Computed values

PBEsol predicts that a neutral Ge vacancy in Si3GeSn2 [P3m1] (24-atom cell) (remark: doubtful) has a near-Fermi-level density of states (DOS, window half-width ≈ 0.4 eV) of 0.280 states/eV per atom. r2SCAN predicts that the point defect Hf_Ta (3-fold site) in rhombohedral Nb2Ta2C3 [R3m] (1/8 substitution) has a near-Fermi-level density of states (DOS, window half-width ≈ 0.4 eV) of 0.330 states/eV per atom.